Ce₂HfN₂S₂ [I4/mmm] by MACE-MPA-0 (machine-learned potential) => volume 18.0 Å³ per atom
Mg₄In₃Ga [P4/mmm] by TPSS => volume 21.9 Å³ per atom